Within harmonic transition-state theory on rev-vdW-DF2, the reaction Al(C2H5)(Cp)* → Al(Cp)* + C2H5* on Al/Cu-terminated η2-CuAl(001) (axes b < c < a) (remark: this method missed its lab check on barriers) is found to have a lg(k$_{fwd}$/s⁻¹) at 200 °C of 10.0, a lg(k$_{fwd}$/s⁻¹) at 300 °C of 10.7, a lg(k$_{fwd}$/s⁻¹) at 400 °C of 11.2 and a lg(k$_{rev}$/s⁻¹) at 300 °C, site-normalised, unit coverages of 8.4.
Within harmonic transition-state theory on rev-vdW-DF2, RuCl4(ads) → RuCl3(ads) + Cl(ads) on Ru(0001) at a C2H5 precoverage of 4.9 nm⁻² (A = 1.02 nm²) (remark: this method missed its lab check on clean surfaces' barriers; the layer rearranges into a higher form than its reference, and a lower one may exist; the layer has a lower arrangement that the search missed; the barrier may be too high, as the path starts above the reactants' lowest state; the search may have missed a lower arrangement of the layer; may be too fast, as any rise to the separated fragments isn't counted) is found to have a lg(k$_{fwd}$/s⁻¹) at 200 °C of 2.7, a lg(k$_{fwd}$/s⁻¹) at 300 °C of 4.4 and a lg(k$_{fwd}$/s⁻¹) at 400 °C of 5.7.
Within harmonic transition-state theory on r2SCAN+rVV10//rev-vdW-DF2, the bond-breaking step that turns adsorbed HfH(NH) into adsorbed Hf(NH) plus hydrogen adatom on Hf/N-terminated HfN(100) (remark: the same calculation in rev-vdW-DF2 missed its lab check on barriers) is found to have a lg(k$_{fwd}$/s⁻¹) at 200 °C of 2.0, a lg(k$_{fwd}$/s⁻¹) at 300 °C of 4.0, a lg(k$_{fwd}$/s⁻¹) at 400 °C of 5.4 and a lg(k$_{rev}$/s⁻¹) at 300 °C, site-normalised, unit coverages of 10.2.
SiHCl$_{3}$* dissociation to SiCl$_{3}$* and H* on the Ni/Si-terminated NiSi(111) surface at a preadsorbed CH$_{2}$CHCH$_{2}$ coverage of 1.7 nm⁻² (surface cell area 1.16 nm²) was studied in harmonic transition-state theory on rev-vdW-DF2 (remark: this method missed its lab check on clean surfaces' barriers; may be too fast, as any rise to the separated fragments isn't counted), where its lg(k$_{fwd}$/s⁻¹) at 200 °C equals 10.3, its lg(k$_{fwd}$/s⁻¹) at 300 °C equals 10.6 and its lg(k$_{fwd}$/s⁻¹) at 400 °C equals 10.8.
Within harmonic transition-state theory on optB88-vdW//rev-vdW-DF2, the reaction BH3* → BH2* + H* on Ir(111) precovered with 21.3 B per nm² (1.03 nm² cell) (remark: the same calculation in rev-vdW-DF2 missed its lab check on clean surfaces' barriers; the surface itself rearranges; the layer rearranges into a higher form than its reference, and a lower one may exist; the search may have missed a lower arrangement of the layer) is found to have a lg(k$_{fwd}$/s⁻¹) at 200 °C of 10.6, a lg(k$_{fwd}$/s⁻¹) at 300 °C of 11.1, a lg(k$_{fwd}$/s⁻¹) at 400 °C of 11.5, a lg(k$_{rev}$/s⁻¹) at 300 °C, site-normalised, unit coverages of 3.0 and a log10 of the reaction probability per gas-surface collision at 300 °C of 0.0.
Within harmonic transition-state theory on RPBE//rev-vdW-DF2, the elementary step NiCl$_{2}$* + * → NiCl* + Cl* on NiAl(100) with Al termination (remark: it probably has a faster way to split) is found to have a lg(k$_{fwd}$/s⁻¹) at 200 °C of 11.1, a lg(k$_{fwd}$/s⁻¹) at 300 °C of 11.3, a lg(k$_{fwd}$/s⁻¹) at 400 °C of 11.5, a lg(k$_{rev}$/s⁻¹) at 300 °C, site-normalised, unit coverages of 9.4 and a log10 of the reaction probability per gas-surface collision at 300 °C of 0.0.
Within harmonic transition-state theory on optB88-vdW//rev-vdW-DF2, CHCHC(C)CHCH* → CHCHCCHCH* + C* over the Si-terminated HfSi(210) surface, axes b < c < a (remark: the same calculation in rev-vdW-DF2 missed its lab check on barriers; the surface itself rearranges) is found to have a lg(k$_{fwd}$/s⁻¹) at 200 °C of 5.3, a lg(k$_{fwd}$/s⁻¹) at 300 °C of 6.7, a lg(k$_{fwd}$/s⁻¹) at 400 °C of 7.7 and a lg(k$_{rev}$/s⁻¹) at 300 °C, site-normalised, unit coverages of 6.5.
the reaction AlH(CH3)2* → AlH(CH3)* + CH3* on Al-terminated RuAl(100) precovered with 2.5 Me-amd per nm² (1.61 nm² cell, Me-amd: N,N'-dimethylacetamidinate) was studied in harmonic transition-state theory on optB88-vdW//rev-vdW-DF2 (remark: the same calculation in rev-vdW-DF2 missed its lab check on clean surfaces' barriers), where its lg(k$_{fwd}$/s⁻¹) at 200 °C equals 3.6, its lg(k$_{fwd}$/s⁻¹) at 300 °C equals 5.3, its lg(k$_{fwd}$/s⁻¹) at 400 °C equals 6.5, its lg(k$_{rev}$/s⁻¹) at 300 °C, site-normalised, unit coverages equals 6.2 and its log10 of the unblocked reaction probability per gas-surface encounter at 300 °C (no blocking by the layer) equals 0.0.
Within harmonic transition-state theory on r2SCAN+rVV10//rev-vdW-DF2, the reaction Al(CH3)3F* + WOF3* → Al(CH3)2F* + WO(CH3)F3* on W(110) (remark: the same calculation in rev-vdW-DF2 missed its lab check on barriers; a pose with a barely broken bond is lower; a lower path, on which other bonds change too, may exist; further bonds break past the saddle) is found to have a log₁₀(k$_{1}$/s⁻¹), forward step, per site with θ = 1 for each adsorbed reactant, T = 200 °C of -4.3, a log₁₀(k$_{1}$/s⁻¹), forward step, per site with θ = 1 for each adsorbed reactant, T = 300 °C of -1.3 and a log₁₀(k$_{1}$/s⁻¹), forward step, per site with θ = 1 for each adsorbed reactant, T = 400 °C of 0.9.
the reaction TaH(NH3)Cp2* → TaHCp2* + NH3* on N-terminated ε-TaN(10-11) was studied in harmonic transition-state theory on optB88-vdW//rev-vdW-DF2 (remark: the same calculation in rev-vdW-DF2 missed its lab check on barriers; an adsorbate's ring lies on the surface, and has nearly left its metal; the barrier may be far too high, as the path may not begin at the reactant's lowest pose), where its lg(k$_{fwd}$/s⁻¹) at 200 °C equals 6.6, its lg(k$_{fwd}$/s⁻¹) at 300 °C equals 7.8, its lg(k$_{fwd}$/s⁻¹) at 400 °C equals 8.7 and its lg(k$_{rev}$/s⁻¹) at 300 °C, site-normalised, unit coverages equals -6.8.
Within harmonic transition-state theory on RPBE//rev-vdW-DF2, the reaction Si3H8* → SiH3SiH2* + SiH3* on Si-terminated CoSi2(111) precovered with 1.3 iPr-amd per nm² (1.49 nm² cell, iPr-amd: N,N'-diisopropylacetamidinate) (remark: a lower path, on which other bonds change too, may exist; only an estimate, as no saddle converged; the reactant is unbound in this method, so this means little) is found to have a lg(k$_{fwd}$/s⁻¹) at 200 °C of -5.4, a lg(k$_{fwd}$/s⁻¹) at 300 °C of -2.5 and a lg(k$_{fwd}$/s⁻¹) at 400 °C of -0.4.
the SiIN(CH$_{3}$)$_{2}$* fragmentation step giving N(CH$_{3}$)$_{2}$* + SiI* on a Ti$_{5}$Si$_{3}$(0001) slab with an Si/Ti mixed termination was studied in harmonic transition-state theory on RPBE//rev-vdW-DF2 (remark: the program warned about an electronic state), where its lg(k$_{fwd}$/s⁻¹) at 200 °C equals 2.5, its lg(k$_{fwd}$/s⁻¹) at 300 °C equals 4.4, its lg(k$_{fwd}$/s⁻¹) at 400 °C equals 5.8 and its lg(k$_{rev}$/s⁻¹) at 300 °C, site-normalised, unit coverages equals 7.0.
Within harmonic transition-state theory on r2SCAN+rVV10//rev-vdW-DF2, the elementary step CH$_{2}$NH$_{2}$* + * → CHNH$_{2}$* + H* on Ni$_{2}$Al$_{3}$(10-11) with Al termination (remark: the same calculation in rev-vdW-DF2 missed its lab check on barriers) is found to have a lg(k$_{fwd}$/s⁻¹) at 200 °C of -3.1, a lg(k$_{fwd}$/s⁻¹) at 300 °C of -0.1, a lg(k$_{fwd}$/s⁻¹) at 400 °C of 2.0 and a lg(k$_{rev}$/s⁻¹) at 300 °C, site-normalised, unit coverages of 2.9.
Within harmonic transition-state theory on rev-vdW-DF2, Cl elimination from adsorbed SiH$_{2}$Cl$_{2}$ to adsorbed SiH$_{2}$Cl on Si-terminated NiSi$_{2}$(111) already carrying 8.7 Cl/nm² (surface cell area 1.15 nm²) (remark: this method missed its lab check on clean surfaces' barriers; the surface itself rearranges; the barrier may be too high, as the path starts above the reactants' lowest state; the layer rearranges into a higher form than its reference, and a lower one may exist) is found to have a lg(k$_{fwd}$/s⁻¹) at 200 °C of -21.1, a lg(k$_{fwd}$/s⁻¹) at 300 °C of -15.5 and a lg(k$_{fwd}$/s⁻¹) at 400 °C of -11.5.
the reaction AlBrI3* → AlBrI2* + I* on Al-terminated D023-ZrAl3(110) was studied in harmonic transition-state theory on RPBE//rev-vdW-DF2 (remark: no saddle, as the path falls straight to the products), where its lg(k$_{fwd}$/s⁻¹) at 200 °C equals 8.7, its lg(k$_{fwd}$/s⁻¹) at 300 °C equals 9.5, its lg(k$_{fwd}$/s⁻¹) at 400 °C equals 10.0 and its lg(k$_{rev}$/s⁻¹) at 300 °C, site-normalised, unit coverages equals -1.0.
Within harmonic transition-state theory on RPBE//rev-vdW-DF2, the decomposition of CoCl$_{2}$* to CoCl* + Cl* over Co/Si-terminated CoSi(100) in the presence of preadsorbed atomic hydrogen (15.4 atoms/nm²) (surface cell area 1.17 nm²) (remark: the barrier may be too high, as the path starts above the reactants' lowest state) is found to have a lg(k$_{fwd}$/s⁻¹) at 200 °C of 6.4, a lg(k$_{fwd}$/s⁻¹) at 300 °C of 7.6, a lg(k$_{fwd}$/s⁻¹) at 400 °C of 8.4 and a log10 of the unblocked reaction probability per gas-surface encounter at 300 °C (no blocking by the layer) of 0.0.
the Al(CH$_{3}$)$_{2}$Cl* → Al(CH$_{3}$)Cl* + CH$_{3}$* step on Al-terminated Al$_{3}$Ta(110) already holding 8.6 CH$_{3}$* per nm² (surface cell area 1.4 nm²) was studied in harmonic transition-state theory on RPBE//rev-vdW-DF2 (remark: the layer has a lower arrangement that the search missed; the layer rearranges into a higher form than its reference, and a lower one may exist; may be too fast, as any rise to the separated fragments isn't counted; the reactant is unbound in this method, so this means little), where its lg(k$_{fwd}$/s⁻¹) at 200 °C equals -38.1, its lg(k$_{fwd}$/s⁻¹) at 300 °C equals -29.8 and its lg(k$_{fwd}$/s⁻¹) at 400 °C equals -24.0.
Within harmonic transition-state theory on RPBE//rev-vdW-DF2, the reaction SiI3* → SiI2* + I* on Ni-terminated δ-Ni2Si(100) (axes b < a < c) precovered with 13.4 Si per nm² (1.05 nm² cell) (remark: the surface itself rearranges) is found to have a lg(k$_{fwd}$/s⁻¹) at 200 °C of 5.9, a lg(k$_{fwd}$/s⁻¹) at 300 °C of 7.1, a lg(k$_{fwd}$/s⁻¹) at 400 °C of 8.0 and a lg(k$_{rev}$/s⁻¹) at 300 °C, site-normalised, unit coverages of 2.7.
the reaction Rh(CH2CHCHCH2)(Cp)* + O* → Rh(cyclo[CCHCHCHCH])(CH2CHCHCH2)* + OH* on Rh(111) precovered with 10.2 O per nm² (surface cell area 1.57 nm²) was studied in harmonic transition-state theory on optB88-vdW//rev-vdW-DF2 (remark: the same calculation in rev-vdW-DF2 missed its lab check on clean surfaces' barriers; an adsorbate's ring lies on the surface, and has nearly left its metal; the barrier may be too high, as the path starts above the reactants' lowest state; may be too fast, as any rise to the separated fragments isn't counted), where its log₁₀(k$_{1}$/s⁻¹), forward step, per site with θ = 1 for each adsorbed reactant, T = 200 °C equals -1.2, its log₁₀(k$_{1}$/s⁻¹), forward step, per site with θ = 1 for each adsorbed reactant, T = 300 °C equals 1.5 and its log₁₀(k$_{1}$/s⁻¹), forward step, per site with θ = 1 for each adsorbed reactant, T = 400 °C equals 3.4.
Within harmonic transition-state theory on r2SCAN+rVV10//rev-vdW-DF2, the reaction MoO2(acac)2* → MoO2(CH3C(O)CHC(CH2)O)(acac)* + H* on Mo(321) precovered with 5.4 CH3 per nm² (1.67 nm² cell, acac: acetylacetonate) (remark: the same calculation in rev-vdW-DF2 missed its lab check on clean surfaces' barriers; the layer rearranges into a higher form than its reference, and a lower one may exist; a stray imaginary mode, so a lower structure may lie near; the search may have missed a lower arrangement of the layer; may be too fast, as any rise to the separated fragments isn't counted) is found to have a lg(k$_{fwd}$/s⁻¹) at 200 °C of 8.0, a lg(k$_{fwd}$/s⁻¹) at 300 °C of 9.1 and a lg(k$_{fwd}$/s⁻¹) at 400 °C of 9.8.
Within harmonic transition-state theory on RPBE//rev-vdW-DF2, the elementary step SiHBr* + * → SiBr* + H* on Mo$_{5}$Si$_{3}$(110) with Si termination is found to have a lg(k$_{fwd}$/s⁻¹) at 200 °C of 9.0, a lg(k$_{fwd}$/s⁻¹) at 300 °C of 9.7, a lg(k$_{fwd}$/s⁻¹) at 400 °C of 10.1 and a lg(k$_{rev}$/s⁻¹) at 300 °C, site-normalised, unit coverages of 7.4.
the reaction SiHCl3* → SiCl3* + H* on Ru/Si-terminated CsCl-type RuSi(110) precovered with 3.1 PF3 per nm² (0.97 nm² cell) was studied in harmonic transition-state theory on r2SCAN+rVV10//rev-vdW-DF2 (remark: the same calculation in rev-vdW-DF2 missed its lab check on clean surfaces' barriers; may be too fast, as any rise to the separated fragments isn't counted), where its lg(k$_{fwd}$/s⁻¹) at 200 °C equals 9.9, its lg(k$_{fwd}$/s⁻¹) at 300 °C equals 10.1, its lg(k$_{fwd}$/s⁻¹) at 400 °C equals 10.3 and its log10 of the unblocked reaction probability per gas-surface encounter at 300 °C (no blocking by the layer) equals -1.8.
the reaction Ti(CH3)2Cp2* → Ti(cyclo[CCHCHCHCH])(CH3)2(Cp)* + H* on Si-terminated C54-TiSi2(111) precovered with 8.8 Si per nm² (surface cell area 1.82 nm²) was studied in harmonic transition-state theory on rev-vdW-DF2 (remark: this method missed its lab check on clean surfaces' barriers; a pose with a barely broken bond is lower; an adsorbed state may be short-lived; the search may have missed a lower arrangement of the layer; may be too fast, as any rise to the separated fragments isn't counted), where its lg(k$_{fwd}$/s⁻¹) at 200 °C equals 3.9, its lg(k$_{fwd}$/s⁻¹) at 300 °C equals 5.4 and its lg(k$_{fwd}$/s⁻¹) at 400 °C equals 6.4.
the reaction cyclo[C(CH3)(SiI2)CHCHCHCH]* → cyclo[C(CH3)(SiI)CHCHCHCH]* + I* on Si-terminated ZrSi2(021) (axes c < a < b) was studied in harmonic transition-state theory on RPBE//rev-vdW-DF2 (remark: the saddle has no imaginary mode on a rigid slab; the barrier may be too low, as DFT didn't follow the whole path), where its lg(k$_{fwd}$/s⁻¹) at 200 °C equals 12.4, its lg(k$_{fwd}$/s⁻¹) at 300 °C equals 12.5, its lg(k$_{fwd}$/s⁻¹) at 400 °C equals 12.5 and its lg(k$_{rev}$/s⁻¹) at 300 °C, site-normalised, unit coverages equals 1.3.